First-principles data

Crystal; System; Theory; Remark; Result
wurtzite AlN co-doped with Ca (8.33% of cation sites) and Zr (8.33% of cation sites); (0001) film at +3% biaxial strain, one quasi-random Al40Ca4Zr4N48 cell; r2SCAN+rVV10; -; "density 3.392 g/cm³; effective polar phonon frequency (perpendicular to c) 569 cm-1; effective polar phonon frequency (along c) 498 cm-1"
polar orthorhombic (Pca21) HfO2; (001) film at +1% biaxial strain; r2SCAN+rVV10; -; "density 10.413 g/cm³; effective polar phonon frequency 300 cm-1"
baddeleyite-type (P21/c) Hf₀.₅Zr₀.₅O₂ with La substituting 6.25% of the cations, dopant-compensating vacancies on 1.56% of the O sites and additional uncompensated vacancies on 3.12% of the O sites; stress-free, one quasi-random Hf15Zr15La2O61 cell; r2SCAN+rVV10; -; "density 7.868 g/cm³; effective polar phonon frequency 337 cm-1"
P21/c HfO₂ with 6.25% of the cations replaced by Ce; clamped to the polar phase's (001) plane at -3% biaxial strain, in its own lowest orientation, one quasi-random Hf30Ce2O64 cell; r2SCAN+rVV10; -; "density 10.335 g/cm³; effective polar phonon frequency 361 cm-1"
solid Ag(C10H10F7O2)(PEt3) (C10H10F7O2 has SMILES CC(C)(C)C(=O)C=C([O-])C(F)(F)C(F)(F)C(F)(F)F); molecular crystal, space group Pbcn, 8 formula units per primitive cell; rev-vdW-DF2; -; "density 1.648 g/cm³; shortest lattice constant 15.393 Å; middle lattice constant 16.091 Å; longest lattice constant 16.965 Å"
solid In(C5H10NOS)3 (C5H10NOS has SMILES CCN(CC)C(=O)[S-]); molecular crystal, space group P-1, 2 formula units per primitive cell; rev-vdW-DF2; -; "density 1.550 g/cm³; lowest optical phonon wavenumber at Γ 22 cm-1"
t-ZrO₂ (P42/nmc); clamped to the polar phase's (101) plane at +3% biaxial strain, in its own lowest orientation; r2SCAN+rVV10; the tetragonal cell is distorted, and is tetragonal only on average; "density 5.929 g/cm³; effective polar phonon frequency 269 cm-1"
wurtzite GaN with Zn on 6.25% of the cation sites and compensating vacancies on 2.08% of the N sites; stress-free, one quasi-random Ga45Zn3N47 cell; r2SCAN+rVV10; -; "density 6.043 g/cm³; effective polar phonon frequency (perpendicular to c) 546 cm-1; effective polar phonon frequency (along c) 533 cm-1"